First-principles data

* Bi2TeO6 (110) covered by NbSe2 (0001): r²SCAN+rVV10 (remark: this method failed a lab check: work of separation) W_sep 0.37 J m⁻²
* Hf (0001) covered by ScSb (100): r²SCAN+rVV10 W_sep 2.45 J m⁻², minimum distance across the interface d_min 2.85 Å, contact potential difference (CPD) -0.34 eV